| compound | symmetry | case | theory | result |
|---|---|---|---|---|
| (102) CdS2Sb2Se2 surface | Pnma | - | r2SCAN+D4 | surface energy γ 0.3 J/m² |
| Ta2SbAs | P-6m2 | - | r2SCAN+rVV10 | elastic shear modulus 99 GPa; elastic modulus 248 GPa |
| AlAuTe2 | I-42d | temperature: 600, bands: hse06, carriers: holes, doping: 19 | perturbation theory (r2SCAN) | optical dielectric constant (AMSET input) 10.4 |
| Ge2LiSbTe4 | R3m | - | r2SCAN+rVV10 | D_calc 5.93 g cm⁻³; E_hull (compound itself excluded from the hull) 34 meV per atom; cohesive energy per atom 3.08 eV atom⁻¹ |
| (310) F3N surface | P213 | - | r2SCAN+rVV10 | surface energy γ 0.1 J/m² |
| Ag4NiO6Pb | P312 | - | r2SCAN+U | B_0 119 GPa |
| B2O6PRb | Pna21 | temperature: 300 | Boltzmann equation in the hybrid HSE06 | average lattice thermal conductivity at 300 K from the Boltzmann transport equation (HSE06) 1.51 W/m-K; smallest principal value of the HSE06 BTE lattice thermal conductivity tensor at 300 K 0.29 W/m-K; HSE06 Boltzmann-transport lattice thermal conductivity anisotropy (highest/lowest direction) at 300 K 10.08; average phonon broadening relative to mode frequency at 300 K from the BTE with the HSE06 hybrid functional 5.96 %; off-diagonal fraction κ_OD/κ_L at 300 K from phonon Boltzmann transport at the HSE06 level 23.22 % |
| (114) Au4Ba3Ga4 surface | Immm | - | r2SCAN | surface energy γ 0.6 J/m² |